Calculated properties

compound  space group  case  functional  lowest zone-center optical phonon frequency (negative if imaginary) [cm⁻¹]
ordered Sn$_{0.5}$Si$_{0.5}$O$_2$  P321  -  rigid-ion Morse (force field)  -49.27
1T-SnS$_2$  -  +1% biaxial strain in the (0001) plane, other dimensions held  vdW-DF-cx  197.1
ordered CdS$_{0.5}$Se$_{0.25}$Te$_{0.25}$  P3m1  -  Stillinger-Weber (force field)  47.72
NiAs-type PtSb  P63/mmc  -  GGA-PBE  51.72